Calculated properties

Crystal & Symmetry & Method & Color coordinate L* & a* coordinate in CIELAB color space & CIE 1976 b* coordinate & Chroma (C*$_{ab}$) \\
\hline
MgNbRh2 & Fm-3m & r2SCAN & 74 & -6 & -8 & 10 \\